Computed values

Compound; Case; Theory; Result
gaseous ScCl3⁻; doublet, anion of: scandium trichloride; ωB97X-D3(BJ); "center–ligand internuclear distance R(Sc–Cl) 2.396 Å; Cl–Sc–Cl valence angle 120 °"
gaseous ScCl3(C2H4); -; PBE0-D3(BJ); "r(Sc-Cl) between the central atom and the ligand 2.285 Å; r(Sc-C) between the central atom and the ligand 2.684 Å; intrinsic atomic orbital charge on the central Sc 1.25 e; Bader partial charge on the Sc centre 1.98 e"
an intermediate of the gas-phase ligand exchange ScCl3 + SiH2Cl2 → ScHCl2 + SiHCl3; singlet, with both the old and the new bonds; ωB97X-D3(BJ); "Sc–Cl distance (bond broken in the reaction) 2.54 Å; Mayer bond order of the Sc–Cl bond broken in the reaction 0.48; Si–H distance (bond broken in the reaction) 1.57 Å; Mayer bond order of the Si–H bond broken in the reaction 0.66; Sc-H internuclear distance for the bond formed in going from reactants to products 2.01 Å; bond order (Mayer) of the Sc–H bond formed on going from reactants to products 0.26"
the transition state of the gas-phase protolysis ScCl3 + HCOOH → Sc(HCOO)Cl2 + HCl; singlet path; ωB97X-D3(BJ); "length of the Sc-Cl bond being cleaved 2.57 Å; MBO of the breaking Sc–Cl bond 0.47; length of the H-O bond being cleaved 1.56 Å; MBO of the breaking H–O bond 0.11; interatomic distance R(Sc-O) of the incipient bond 2.06 Å; Mayer's bond order for the nascent scandium-oxygen bond 0.81"
gaseous ScCl2⁻; singlet, anion of: scandium dichloride; ωB97X-D3(BJ); "center–ligand internuclear distance R(Sc–Cl) 2.372 Å; Cl–Sc–Cl valence angle 179 °"